DFT results

Q: What does r²SCAN give for Fe5Ge2 (Ibam) ((001)-plane biaxial strain: +2%) (remark: doubtful: it relaxed to a cell whose proportions differ from the given one's by over 8%)?
A: The magnetic moment is 1.9 μB per atom.

Q: What does PBEsol+SOC give for CaCoNiGe2 (I-4m2)?
A: The magnetic moment is 0.1 μB per atom.

Task: estimate the r²SCAN result for Fe7Pd (I4/mmm).
Answer: magnetic moment 2.5 μB per atom

Task: estimate the rev-vdW-DF2 result for manganese ditelluride (Cmce).
Answer: magnetic moment 0.9 μB per atom

Task: estimate the HSE result for Y6FeBi2 (P-62m) (at the lattice parameters of Y6FeSb2).
Answer: magnetic moment 0.1 μB per atom

Q: What does r2SCAN+rVV10 give for Mg6FeS6O2 (I4/mmm)?
A: The magnetic moment is 0.1 μB per atom.

Q: What does r²SCAN give for Ti2FeAuCo2Al2 (P-4m2) ((001)-plane biaxial strain: +1.5%)?
A: The magnetic moment is 0.2 μB per atom.

Task: estimate the HISS result for Ta2FeCu (P4/mmm) (at the lattice parameters of Hf2FeCu).
Answer: magnetic moment 0.7 μB per atom